* gaseous hexamethyldisilazane (SiMe3(NHSiMe3)), N atom (bonded to H and 2 Si), in the isolated-molecule limit: RPBE ΔSCF on r2SCAN+rVV10 geometries core-level N 1s binding energy (from the vacuum level, calibrated to one measured line) 403.02 eV, core-level N 1s binding-energy shift (relative to N bonded to 3 H in gaseous NH3) -2.50 eV
* amorphous In-Ga-Zn oxide (In:Ga:Zn = 1:4:1), Ga atom (bonded to 5 O; to 4 O without the defect; 3.84 Å from the defect) at an O vacancy (charge +2; the missing O was bonded to 3 Ga; nearest metals Ga at 1.8 Å, Ga at 2.1 Å, Ga at 2.3 Å, In at 2.8 Å and Ga at 3.3 Å): r²SCAN (remark: not checked against measurements; a learned potential made the glass; includes a lasting rearrangement of the glass; without the cell's charged background, about 0.2 eV higher per unit of positive charge; with the core hole its sign may differ) initial-state Ga 1s binding-energy shift (relative to its element's mean in the defect-free film) 0.18 eV, initial-state Ga 1s binding-energy shift (relative to the same atom without the defect) 0.16 eV
* (0001) face of beta-Si3N4 carrying 6.0 NH2 and 6.0 NH groups per square nanometer, etch step (*N)2SiF2 + MeOH(g) → (*N)SiF2(OCH3) + *NH (MeOH breaking the Si-N back bond; once the site has reacted with 1 HF; the site also has a dative bond to *NH2), 1.50 nm² surface cell: rev-vdW-DF2//r2SCAN+rVV10 (remark: not checked against measurements) adsorption energy before reaction (negative if bound) -0.57 eV
* a-InGaZnO (In:Ga:Zn = 3:2:1), O atom (bonded to 2 In, 1 Ga and 1 Zn; 2.81 Å from the defect) at an O vacancy holding two H (charge 0; as two H on metals; the missing O was bonded to 2 In and 1 Zn; nearest metals In at 2.0 Å, Zn at 2.3 Å, In at 2.4 Å, Ga at 2.8 Å and Ga at 3.4 Å): r²SCAN (remark: such values missed their lab check; a learned potential made the glass) quadrupole coupling C_Q of ¹⁷O 1.77 MHz, field-gradient asymmetry η 0.78
* H_i defect in amorphous Ga-Zn oxide, cation ratio Ga:Zn = 1:1, N = 162 atoms, sample 2: r²SCAN (remark: a learned potential made the glass; not checked against measurements) mean energy over all O sites, relative to the most stable form found (charge +1) 0.76 eV, standard deviation of the energy over all O sites (charge +1) 0.39 eV
* amorphous InGaZnO4 of low density (4.75 g/cm³), O atom (bonded to 1 In and 2 Ga; 2.45 Å from the defect) at an O vacancy (charge 0; the missing O was bonded to 1 In and 2 Ga; nearest metals Ga at 1.5 Å, In at 1.9 Å, Ga at 2.7 Å, Zn at 3.2 Å and Zn at 3.3 Å): HSE06 on r2SCAN geometries (remark: such values missed their lab check; a learned potential made the glass) quadrupole coupling C_Q of ¹⁷O 5.52 MHz
* the reaction CH3NC(CH3)NCH* → CH3NC(CH3)N* + CH* on Ru/Si-terminated CsCl-type RuSi(110): harmonic transition-state theory on r2SCAN+rVV10//rev-vdW-DF2 (remark: the same calculation in rev-vdW-DF2 missed its lab check on barriers) log10 of the forward rate constant in s⁻¹ (200 °C) 3.5, log10 of the forward rate constant in s⁻¹ (300 °C) 5.1, log10 of the forward rate constant in s⁻¹ (400 °C) 6.3, log10 of the backward rate constant in s⁻¹ (300 °C, per site at unit coverages) 4.8
* bare MgO(100), O atom (bonded to H and C, and to Mg of the surface; donating an H bond to O) of intact adsorbed MeOH, coverage 0.71 per nm²: HSE06 ΔSCF on r2SCAN+rVV10 geometries (remark: not checked against measurements) core-level O 1s binding-energy shift (relative to O bonded to H and C in gaseous MeOH) -1.66 eV
* fluorinated bixbyite In2O3(111), F areal density 3.4 × 10¹⁴ cm⁻², top In atom (originally bonded to 3 O and 3 F) carrying 2 C2H5 (the surface has 2 F fewer), 1.78 nm² surface cell: r2SCAN+rVV10 (remark: a state may be metastable) Bader charge of the In atom 1.39 e, total Bader charge of the ligands -0.65 e, outward displacement of the In atom 3.12 Å, length of the In atom's shortest bond to the surface 2.19 Å, number of the In atom's remaining bonds to the surface 2
* monoclinic ZrO2 of space group P21/c doped with Y at a 12.5% cation-site fraction and F at a 6.25% anion-site fraction, σ = 0, single SQS configuration, Zr28Y4O60F4: r2SCAN+rVV10 monoclinic angle 99.2 degrees, volume per cation site 35.92 Å³
* α-quartz O2Si [P3221], Li–vacancy complex (Li_i–V_Si), charge -2, spin 1/2, about C1 symmetry, nucleus: O with 1 Si at 1.59 Å and 1 Li at 1.86 Å, 2.32 Å from the atom with the most spin: r2SCAN on HSE06 geometries (remark: HSE06, which gave the structure, may spread the hole too far) quadrupole coupling eQVzz/h of ¹⁷O -6.13 MHz, net spin on the atom (in its Voronoi cell) 0.356 electrons
* the gas-phase dissociative electron attachment e⁻ + MoCl4(NCMe)2 → MoCl4(NCMe)⁻ + MeCN, NCMe: acetonitrile: B2GP-PLYP-D3(BJ)//ωB97X-D3(BJ) (remark: not checked against measurements) thermochemical threshold energy at 0 K -1.76 eV
* cubic TeZn, Ta at an interstitial site: r2SCAN+rVV10 with HSE06 band edges (remark: a lower state may be missing; spin-orbit coupling matters here, and is left out; less sure for a partly filled d or f shell) transition level above valence band (+2/+1) 1.27 eV, transition level below conduction band (+2/+1) 1.05 eV, transition level above valence band (+1/0) 1.77 eV, transition level below conduction band (+1/0) 0.56 eV
* Mo [Im-3m], pair of substitutional aluminum (replacing molybdenum) and interstitial nitrogen atoms, 108-atom host supercell: r²SCAN (remark: not checked against measurements; the interaction reaches far, so further shells and periodic images may matter) binding energy (of the most stable configuration found, positive if they attract) 0.723 eV
* Hf4CuSi4 [C2/m], r2SCAN structure, axes b < c < a: r2SCAN with spin–orbit coupling + Boltzmann transport with a constant mean free path (remark: not checked against measurements) transverse orbital magnetoresistance Δρ/ρ (averaged over three axes, with field times mean free path at 100 T nm) 1.3 %, transverse orbital magnetoresistance Δρ/ρ (averaged over three axes, with field times mean free path at 1000 T nm) 44 %, longitudinal orbital magnetoresistance Δρ/ρ (averaged over three axes, with field times mean free path at 100 T nm) 0.79 %, longitudinal orbital magnetoresistance Δρ/ρ (averaged over three axes, with field times mean free path at 1000 T nm) 25 %
* aqueous equilibrium [B(OH)4]⁻ + C6H6O2 ⇌ [B(C6H4O2)(OH)2]⁻ + 2 H2O, ligand, in any protonation state: catecholate: DLPNO-CCSD(T)/CBS//B3LYP-D4 plus ωB97M-V/SMD solvation with no outer waters (remark: not checked against measurements, and ωB97M-V/SMD's mean absolute error on binding constants is 8.1 log units) log10 of the equilibrium constant at 25 °C 7.8
* gaseous RhCp(CO)(NCMe)⁻, doublet, rearranged, anion of: (acetonitrile)(carbonyl)(cyclopentadienyl)rhodium: ωB97X-D3(BJ) shortest Rh-C distance 1.801 Å, Rh-N distance 2.776 Å
* interstitial O at the coincidence interface of NiAl(110) with two sheets of graphene, one solute in every 1.04 nm², 9:20 surface cells coincident, 30° twist, graphene lattice strained by 0.8% and -1.2%: RPBE+D4 (remark: the same calculation in r2SCAN missed its lab check; an idealized interface, with no sites tried inside the graphene) Rice-Wang change in the work of separation per solute atom (negative if embrittling) (solute on the NiAl fracture surface) -0.06 eV
* bare, unpassivated (001) surface of the C54 polymorph of TiSi2, C atom (bonded to 3 H and Si; one of 2 alike) of intact adsorbed SiMe2(NMe2)2, adsorption density 0.64 nm⁻²: PBEsol ΔSCF on r2SCAN+rVV10 geometries (remark: its lab check passed, but had no case like this; the thin slab distorts; the surface is metastable, as it has a lower form; the hole is probably overscreened in this small cell) core-level C 1s binding energy (from the Fermi level, calibrated to one measured line) 285.09 eV
* a-HfO2 (6.7 OH/nm²) bearing O-MoO2Cl* from O-H* + MoO2Cl2 → O-MoO2Cl* + HCl, reaction MoO2Cl* + H2 → MoHO2* + HCl, 1.19 nm² supercell: optB88-vdW//r2SCAN+rVV10 (remark: not checked against measurements; one patch of a glass that a learned potential made; the gaseous product is hardly bound there) reaction energy (from the separated reactants to the adsorbed products) 1.27 eV
* gaseous ReO2(OMe), name: methoxodioxorhenium: ωB97X-D3(BJ) shortest Re-O distance (center to ligand) 1.683 Å, longest Re-O distance (center to ligand) 1.821 Å, smallest O-Re-O angle 115 degrees, largest O-Re-O angle 124 degrees
* aqueous cleavage of the Ge-O bond of GeH(GeH3)2-OH (a cluster model of germanium) by HF2⁻, associative pathway, 3 additional explicit waters, etchant concentration 1 mol/L: ωB97M-V/SMD//B3LYP-D4 (remark: this method missed its lab check; the change with temperature is unreliable) Gibbs energy barrier at 80 °C (largest rise from the reactants or any minimum reached first) 59.8 kJ/mol, log10 of the Eyring rate per bond in s⁻¹ (80 °C, 1 mol/L of etchant) 4.0
* Ir(111) (clean surface), C atom (bonded to 3 H and O) of intact adsorbed SiMe3(OMe), adsorption density 0.98 nm⁻²: r2SCAN on r2SCAN+rVV10 geometries Bader charge of C (ground state) 0.42 e, Bader charge of C (with the core hole, counting its charge) -0.61 e, adsorbate's gain of Bader electrons with the core hole (which overstates the charge transfer) 0.36
* two-atom system of uncharged O and Ba in free space, zero of energy at infinitely separated atoms, lowest electronic state obtained: scalar-relativistic ωB97M-V (remark: not checked against measurements) interaction energy (1.1 Å apart) 36.78 eV, interaction energy (1.2 Å apart) 19.17 eV, interaction energy (1.3 Å apart) 8.663 eV, interaction energy (1.4 Å apart) 2.402 eV, interaction energy (1.5 Å apart) -1.330 eV, interaction energy (1.6 Å apart) -3.536 eV
* HfO2:Tm (Pca2₁, 12.5% cation-site substitution, 3.12% of O sites vacant for charge balance), σ = 0, single SQS configuration, Hf28Tm4O62: HSE (remark: not checked against measurements) mean optical permittivity 4.30
* the aqueous oxidation of the Si-Ge bond of Si(OSiH3)3-GeH3 (a cluster model of SiGe under its native oxide) by H2O2, 3 further explicit waters, etchant at 1 mol/L, multistep oxidation: ωB97M-V/C-PCM//B3LYP-D4 (remark: this method missed its lab check; in ωB97M-V/SMD it lies below a neighboring minimum, so is no barrier from that side) Gibbs energy of the first transition state relative to the separated reactants (Si-O forms and 4 H transfers, 25 °C) 99.4 kJ/mol
* diamond cubic Si [Fd-3m], Se on Si's site next to interstitial H, net spin 0 μB at charge +1 and 1 μB at charge 0: DD-r2SCAN (remark: depends on the cell's size) transition level above valence band (+1/0) 1.05 eV, transition level below conduction band (+1/0) 0.10 eV
* the gas-phase dissociation Ru(CO)4(SMe2) → Ru(CO)3(SMe2) + CO: r2SCAN-D4//ωB97X-D3(BJ) (remark: not checked against measurements) bond dissociation energy at 0 K 1.36 eV
* first activated complex in the rupture of the Ge-Sn bond of the GeSn model cluster GeH3-SnH3 by the F⁻ anion in aqueous medium, 3 further explicit waters, etchant at 1 mol/L, direct path with no adduct; at this point: Ge-F forms, Ge-O forms and Ge-Sn breaks: B3LYP-D4/C-PCM Ge-Sn distance (bond to the leaving group) 4.313 Å, magnitude of the imaginary frequency 58 cm-1
* wurtzite ZnO with 25% Be on the cation sublattice, (0001) film, 0% epitaxial strain, one Zn36Be12O48 SQS supercell, single-domain state: GGA-PBEsol (remark: the same calculation in r2SCAN+rVV10 missed its lab check) piezoelectric constant d33,f of a clamped film (along its normal) 4.33 pm/V
* Pt [Fm-3m], free-standing 1.36 nm thick (111) film, 6 atomic layers, 300 K, current along [10-1]: PBEsol + non-self-consistent spin-orbit coupling (remark: not checked against measurements) ballistic conductance per width (Fermi level shifted by -0.2 eV) 30.7 G₀/nm, ballistic conductance per width (Fermi level shifted by -0.1 eV) 29.3 G₀/nm, ballistic conductance per width (Fermi level shifted by +0.1 eV) 24.6 G₀/nm, ballistic conductance per width (Fermi level shifted by +0.2 eV) 22.6 G₀/nm
* HfSiO4 [I41/amd], interstitial P: G0W0@r2SCAN + r2SCAN relaxation energies (remark: a lower state may be missing; the host's gap may be too narrow; not converged with the cell's size; not checked against measurements) transition level above valence band (-1/-3) 5.78 eV